{"compound": "Nb3B4", "space_group": "C2/m", "system": "Cd substituting for Nb (7-fold site), 1 in 15", "method": "r2SCAN+SOC", "density of states within about 0.4 eV of the Fermi level [states/eV per atom]": 0.247}